Simulation summary

compound & symmetry & system & functional & remark & result \\
\hline
a-Ga-Zn-O (cation ratio Ga:Zn = 1:2) & - & O atom (neighbours Ga at 1.84 Å (which has 4 O), Zn at 1.88 Å (4 O), Zn at 1.90 Å (4 O)), quenched sample no. 5, free of defects, convolved with a 1 eV broadening function, energies calibrated on the observed peak of ZnO & r2SCAN with a full core hole & not checked against measurements; a learned potential made the glass & maximum cross-section σ$_{max}$ of the 1st of 4 O K-edge absorption peaks 1.17 Mb; σ$_{abs}$ at O K-edge peak 2 of 4 0.99 Mb; O K-edge absorption cross section at the 3rd of 4 peaks 0.55 Mb; maximum cross-section of the 4th of 4 peaks in the O K-edge absorption spectrum 0.46 Mb \\
rhombohedral perovskite lanthanum aluminum oxide & - & H$_{i}$-H$_{i}$, charge 0, atom: O with 2 Al at 1.91 Å and 4 La at 2.45 to 3.10 Å, 2.1 Å from the defect & r2SCAN ΔSCF & such values missed their lab check & E$_B$(O 1s) − E$_B$(O 1s, perfect crystal) -0.22 eV; initial-state O 1s binding-energy shift with respect to the pristine crystal -0.17 eV; core-hole screening component of the oxygen 1s XPS chemical shift vs. the defect-free crystal -0.05 eV \\
oxygen-vacancy–nitrogen complex near the interface of an amorphous HfO$_2$ film on amorphous InGa$_3$Zn$_2$O$_8$ & - & a-HfO$_2$ side of interface 1, d = 5.8 Å & r²SCAN & one site in one model; a lower structure may be missing; the defect moves or rebonds away from this site; includes a wider rearrangement of the stack; not checked against measurements & E$_b$(N) at constant q = +2 (vs. free N atom, E$_b$ > 0 means bound) 1.98 eV; E$_b$(N) at E$_F$ = E$_C$ of a-InGa$_3$Zn$_2$O$_8$ (vs. free N atom, E$_b$ > 0 means bound) 1.98 eV \\
amorphous In-Ga-Zn oxide (In:Ga:Zn = 3:2:1) & - & O atom (bonded to 2 In and 2 Ga; to 2 In and 1 Ga without the defect; 2.73 Å from the defect) at interstitial H (charge -1; as H on metal; nearest metals Zn at 1.8 Å, In at 1.8 Å, In at 2.7 Å, Zn at 3.3 Å and Zn at 3.3 Å) & r²SCAN & such values missed their lab check; a learned potential made the glass; usually not the lowest form at this charge; the sign means little, as η is near 1 & ¹⁷O quadrupole coupling constant (C_Q) -2.68 MHz; EFG tensor asymmetry 0.95 \\
polar orthorhombic hafnium dioxide & Pca2$_1$ & Ti$_{Hf}$, charge -2, spin 1, about C1 symmetry, nucleus: Hf with 7 O at 2.06 to 2.22 Å, 3.45 Å from the atom with the most spin & HSE06 & the electron may be partly the host's own & atomic spin population (Voronoi partitioning) 0.007 electrons; N$_d$↑ − N$_d$↓ in the atom's PAW sphere 0.006 electrons \\
wurtzite gallium mononitride & P6$_3$mc & Li$_{i}$-Fe$_{Ga}$, charge 0, Cs symmetry, local vibrational mode: the 3rd highest of 6, in a phonon gap & RPBE at r2SCAN's lattice & its lab check passed, but had no case like this & harmonic wavenumber ν̃ 496 cm^-1 \\
intermediate in the aqueous oxidation of the Si-Ge bond of SiH(OH)2-GeH3 (a cluster model of SiGe) by H2O2 with NH3 & - & 3 further explicit waters, etchant at 1 mol/L, its parts already together, multistep oxidation; at this point: adduct & B3LYP-D4/C-PCM & - & interatomic distance r(Si-Ge) for the bond to the departing group 2.424 angstrom \\
Al(CH$_3$CH(CH$_2$)CH$_3$)2Cp/NiAl(100) (Al-terminated) & - & - & RPBE//rev-vdW-DF2 & the same calculation in rev-vdW-DF2 missed its lab check on binding energies; a bond is so stretched that an adsorbate may be little more than its pieces; an adsorbate's ring lies on the surface, and has nearly left its metal & harmonic Gibbs free energy of adsorption at 10 Pa and 200 °C 0.69 eV; harmonic Gibbs free energy of adsorption at 10 Pa and 300 °C 1.03 eV; harmonic Gibbs free energy of adsorption at 10 Pa and 400 °C 1.36 eV \\
corundum (aluminium oxide) & - & Zn$_{Al}$-Ge$_{Al}$, charge -1, spin 1/2, about C3 symmetry, nucleus: O with 2 Al at 1.83 Å, 1 Ge at 1.99 Å and 1 Zn at 2.22 Å, 1.99 Å from the atom with the most spin, mean of 3 alike & DD-PBE0 on HSE06 geometries & this charge is never the stable one & ¹⁷O A$_{iso}$ -57.9 MHz; anisotropic part b of the ¹⁷O hyperfine interaction (A∥ = a$_{iso}$ + 2b) -9.92 MHz; oxygen-17 quadrupole coupling constant (QCC) 3.18 MHz; atomic spin population (Voronoi partitioning) 0.058 electrons \\
monoclinic ZrO2 & P21/c & Mg on Zr's site next to Ti on Zr's site, charge -1, spin 1/2, about C1 symmetry, nucleus: O with 3 Zr at 2.06 to 2.22 Å, 2.62 Å from the atom with the most spin & HSE06 & this charge is never the stable one; the sign means little, as η is near 1 & oxygen-17 quadrupole coupling constant (QCC) -1.44 MHz; asymmetry parameter of the electric-field-gradient (EFG) tensor 0.90 \\
quartz (silicon(IV) oxide) & P3$_2$21 & Ge$_{Si}$-C$_{Si}$, total magnetic moment 1 μB for q = -1 and 0 μB for q = -2 & HSE06 & one charge is never the lowest (negative U); the same atoms are lower as another defect; such values missed their lab check & relaxation energy in charge state -1, from the equilibrium geometry of charge state -2 1.80 eV; Huang–Rhys factor on the q = -1 potential energy surface, starting from the q = -2 structure 56; effective phonon energy ħΩ in charge state -1, along the -1/-2 configuration coordinate 27 meV; relaxation energy in charge state -2, from the equilibrium geometry of charge state -1 1.90 eV; Huang–Rhys factor on the q = -2 potential energy surface, starting from the q = -1 structure 62; effective phonon energy ħΩ in charge state -2, along the -1/-2 configuration coordinate 26 meV \\
H$_3$O⁺-assisted cleavage of the Si–N bond of Si(NHSiH$_3$)$_2$(OH)-NHSiH$_3$ (a Si3N4 model cluster) by H$_3$PO$_4$ in water & - & 1 M pre-complexed etchant, +3 explicit H2O, associative route & PBE0-D3(BJ)/SMD//B3LYP-D4 & this method missed its lab check & ΔG of the reactant complex vs. separated reactants (25 °C) 12.0 kJ/mol; ΔG$_{TS1}$ relative to the sum of the isolated reactants (Si–O bond making, T = 25 °C) 45.2 kJ/mol; free energy of intermediate 1 (adduct) at 25 °C with respect to the separated reactants 18.1 kJ/mol; relative Gibbs energy of the adduct INT2 (25 °C, separated reactants as zero) -3.2 kJ/mol; free energy of the hydrogen-transfer transition state TS2 with respect to the isolated reactants at 25 °C 5.8 kJ/mol; G(INT3, adduct) − G(separated reactants) at 25 °C -3.3 kJ/mol \\